Ca6ZnGa intermetallic in I4/mmm, tetragonal, (100)-oriented surface, 5.2 Å thick / DFT-r2SCAN / mean nearest-neighbour (NN) spacing: 3.237 angstrom / slab thickness between the outermost nuclei: 2.699 angstrom / minimum interatomic distance: 3.056 angstrom
La5Ir2Zn5 intermetallic, (100)-cut slab, roughly 12 angstroms thick, using the ordered phase's crystallographic axes, outermost lanthanum atoms replaced by neodymium / DFT-PBEsol / mean nearest-neighbour (NN) spacing: 2.683 angstrom / z_max − z_min of the atomic positions: 10.54 angstrom